First-principles data

Crystal, Space group, System, Method, Remark, Result
Sn₃Si₅Ge₈, "I-4, no. 82", "Sb_Si center (site 3 of 3), 1-in-10 replacement", DFT-r2SCAN, -, lattice parameter a 5.834 angstrom; length of lattice vector c 22.87 angstrom; average distance from the dopant site to its 4 nearest neighbors 2.676 angstrom; atomic volume change ΔΩ/Ω0 2.307 %
Ga₃MnY₂(10-10) surface, "P6₃/mmc, no. 194", 14.3 Å thick, DFT-PBEsol, -, electron work function 3.1 eV
SnPt₂SrAs(010) surface, "P2₁/m, no. 11", 8.9 Å thick, PET-OMAD-S (machine-learned potential), -, surface energy 0.7 J m-2
Co₄Zn₄Pt, "Cm, no. 8", -, mBEEF, -, mean density of states in a window of roughly ±0.4 eV centred on EF 0.498 states/eV per atom; degree of spin polarisation around EF -37.65 %; maximum local spin moment 1.707 μ_B
BaVNiP2, I-4m2, "(100) surface, 7.7 Å film", DFT-HSE06, doubtful, electron affinity χ 3.5 eV
chalcopyrite BeCN₂, -, -, TPSS, -, computed energy gap 3.9 eV
SnNi₂La₂, "P4/mbm, no. 127", "Vac_La⁰ center, 30-atom simulation cell, with respect to the elemental phases", PET-OMat-S (machine-learned potential), -, ΔEf 3.1 eV
BiMnO₄, -, "(110)-oriented film, ca. 8 Å thick, in the ordered crystal's own setting, outermost O sites occupied by S", DFT-r2SCAN, -, total magnetic moment per atom 0.3 μB/atom
La2Ni4InGa3, P-4m2, "neutral Ga-on-Ni antisite (site 2 of 3), 30-atom cell", DFT-r2SCAN, -, mean density of states in a window of roughly ±0.4 eV centred on EF 0.689 states/eV per atom
MgSr₅, "R32, no. 155", "Zr_Sr center (next to 3 Mg and 9 Sr), 1-in-20 replacement", PET-OMat-S (machine-learned potential), -, ΔE_sub 1.9 eV
WHfSi₂C₄, "P3m1, no. 156", "Ga_Si center (site 1 of 2), 1-in-8 replacement", MS0, doubtful: it includes the strain energy of another functional's geometry, ΔE_sub 1.5 eV
CaF2-type nickel disilicide, -, "Ru_Si center, 1-in-16 replacement", DFT-r2SCAN, -, lattice parameter a 5.387 angstrom; average distance from the dopant site to its 4 nearest neighbors 2.457 angstrom; atomic volume change ΔΩ/Ω0 -0.113 %